Calculated properties

1. BiCoSeO6 (space group P-31c): r2SCAN+U Fröhlich α (electrons) 2.44, electron polaron binding energy 119 meV, electron polaron effective mass 1.7 mₑ, mean longitudinal optical phonon energy 47 meV
2. AgCuIn2Te4 (space group I-42m): r2SCAN+rVV10 (remark: may be too low, without LO-TO splitting) phonon cut-off frequency ν_max 190 1/cm